{"formula": "MgZn2Te3", "sg": "Cc", "xc": "r2SCAN with spin-orbit coupling", "r2SCAN spin splitting at the valence band maximum [meV]": 0.000, "r²SCAN linear spin-splitting constant α_VBM [eV Å]": 0.01, "proportion of Rashba-type spin texture at the VB edge calculated with r²SCAN [%]": 0.00, "r2SCAN spin splitting at the conduction band minimum [meV]": 0.000, "coefficient of the k-linear term in the conduction-band-edge spin splitting calculated with r2SCAN [eV Å]": 0.03}
{"formula": "wurtz-stannite Cu2MgSiSe4", "xc": "r2SCAN with spin-orbit coupling", "r2SCAN spin splitting at the valence band maximum [meV]": 0.000, "r²SCAN linear spin-splitting constant α_VBM [eV Å]": 0.02, "proportion of Rashba-type spin texture at the VB edge calculated with r²SCAN [%]": 0.00, "r2SCAN spin splitting at the conduction band minimum [meV]": 0.000, "coefficient of the k-linear term in the conduction-band-edge spin splitting calculated with r2SCAN [eV Å]": 0.02}
{"formula": "Sr16LaY7Ta8O48", "sg": "I4/m", "xc": "r2SCAN with spin-orbit coupling", "r2SCAN spin splitting at the valence band maximum [meV]": 0.000, "r²SCAN linear spin-splitting constant α_VBM [eV Å]": 0.00, "proportion of Rashba-type spin texture at the VB edge calculated with r²SCAN [%]": 0.00, "r2SCAN spin splitting at the conduction band minimum [meV]": 0.000, "coefficient of the k-linear term in the conduction-band-edge spin splitting calculated with r2SCAN [eV Å]": 0.00}
{"formula": "Zn2Sn2Sb3P", "sg": "C2", "xc": "r2SCAN with spin-orbit coupling", "r2SCAN spin splitting at the valence band maximum [meV]": 59, "r²SCAN linear spin-splitting constant α_VBM [eV Å]": 4.12, "proportion of Rashba-type spin texture at the VB edge calculated with r²SCAN [%]": 55, "fraction of the valence-band-edge spin texture along a single axis (r2SCAN) [%]": 99, "overall weight of one spin axis in the VB-edge spin texture with the r2SCAN meta-GGA [%]": 92}
{"formula": "1T-ZrSe2", "sg": "P-3m1", "xc": "r2SCAN with spin-orbit coupling", "r2SCAN spin splitting at the valence band maximum [meV]": 0.000, "r²SCAN linear spin-splitting constant α_VBM [eV Å]": 0.00, "proportion of Rashba-type spin texture at the VB edge calculated with r²SCAN [%]": 0.00, "r2SCAN spin splitting at the conduction band minimum [meV]": 0.000, "coefficient of the k-linear term in the conduction-band-edge spin splitting calculated with r2SCAN [eV Å]": 0.00}
{"formula": "monoclinic WO3", "sg": "P21/c", "xc": "r2SCAN with spin-orbit coupling", "r2SCAN spin splitting at the valence band maximum [meV]": 0.000, "r²SCAN linear spin-splitting constant α_VBM [eV Å]": 0.00, "proportion of Rashba-type spin texture at the VB edge calculated with r²SCAN [%]": 0.00, "r2SCAN spin splitting at the conduction band minimum [meV]": 0.000, "coefficient of the k-linear term in the conduction-band-edge spin splitting calculated with r2SCAN [eV Å]": 0.00}
{"formula": "AgTaWO6", "sg": "#146", "xc": "r2SCAN with spin-orbit coupling", "r2SCAN spin splitting at the valence band maximum [meV]": 29, "conduction-band ΔSO (r2SCAN+SOC) [eV]": 0.478, "r2SCAN spin splitting at the conduction band minimum [meV]": 17, "coefficient of the k-linear term in the conduction-band-edge spin splitting calculated with r2SCAN [eV Å]": 0.30, "Rashba contribution to the spin texture at the conduction band edge (r2SCAN) [%]": 0.00}
{"formula": "ScSbTe3", "sg": "#160", "xc": "r2SCAN with spin-orbit coupling", "r2SCAN spin splitting at the valence band maximum [meV]": 200, "r²SCAN linear spin-splitting constant α_VBM [eV Å]": 2.47, "proportion of Rashba-type spin texture at the VB edge calculated with r²SCAN [%]": 100, "fraction of the valence-band-edge spin texture along a single axis (r2SCAN) [%]": 50, "overall weight of one spin axis in the VB-edge spin texture with the r2SCAN meta-GGA [%]": 50}
{"formula": "ferroelectric LiTaO3", "sg": "#161", "xc": "r2SCAN with spin-orbit coupling", "r2SCAN spin splitting at the valence band maximum [meV]": 2, "r2SCAN spin splitting at the conduction band minimum [meV]": 28, "coefficient of the k-linear term in the conduction-band-edge spin splitting calculated with r2SCAN [eV Å]": 0.31, "Rashba contribution to the spin texture at the conduction band edge (r2SCAN) [%]": 0.00, "r2SCAN VBM valley splitting [meV]": 2}
{"formula": "TeSe", "sg": "#152", "xc": "r2SCAN with spin-orbit coupling", "r2SCAN spin splitting at the valence band maximum [meV]": 202, "r2SCAN spin splitting at the conduction band minimum [meV]": 8, "r2SCAN VBM valley splitting [meV]": 202}
{"formula": "AlSb3O6", "sg": "#36", "xc": "r2SCAN with spin-orbit coupling", "r2SCAN spin splitting at the valence band maximum [meV]": 3, "r2SCAN spin splitting at the conduction band minimum [meV]": 52, "r2SCAN VBM valley splitting [meV]": 0.000}
{"formula": "Ag2HgSnTe3S", "sg": "#8", "xc": "r2SCAN with spin-orbit coupling", "r2SCAN spin splitting at the valence band maximum [meV]": 222, "r²SCAN linear spin-splitting constant α_VBM [eV Å]": 2.45, "proportion of Rashba-type spin texture at the VB edge calculated with r²SCAN [%]": 50, "fraction of the valence-band-edge spin texture along a single axis (r2SCAN) [%]": 100, "overall weight of one spin axis in the VB-edge spin texture with the r2SCAN meta-GGA [%]": 95}